Li2CoAlO4 [C2/m] / DFT-PBE / E_form -2.11 eV atom⁻¹
ZnP2O6 [C2/c] / PBE0@PBE / computed band gap Eg 7.47 eV
GaAl4As3Sb2 [Cm], neutral As-on-Al antisite (next to 2 As and 2 Sb), 30-atom cell, from the pure elements / PET-MAD-S 1.6 (machine-learned potential) / defect formation energy 1.93 eV
Hf2CN [P-1], substitutional Ti impurity at the Hf site (next to 2 C and 4 N), on 1 of 16 sublattice sites / SevenNet-0 (machine-learned potential) / ΔE_sub 0.36 eV
CaZn2AsBi [P3m1] / DFT-PBE / density of electronic states g(E) within roughly 0.4 eV on either side of the Fermi level 0.103 states/eV per atom
Al2LiNaO4 [C2221] / DFT-PBEsol / hole conductivity effective mass (directional harmonic mean) 2.647 m_0 / shear modulus (VRH average) 43.41 GPa / isotropic Young's modulus in the Voigt–Reuss–Hill (VRH) scheme 111.6 GPa / Γ-point frequency of the computational cell's topmost phonon branch 861.5 cm-1 / formation energy referenced to the P41212 phases of LiAlO2 and NaAlO2 21.05 meV atom⁻¹ / νH 0.285
(11-20)-oriented VSc2 surface [P-6m2], 4.7 Å thick film / DFT-PBE / computed band gap Eg 0.00 eV
MoTaS2Se2 [P-6m2], neutral Ta-on-Mo antisite, 24-atom cell / DFT-PBE (remark: doubtful) / density of electronic states g(E) within roughly 0.4 eV on either side of the Fermi level 0.510 states/eV per atom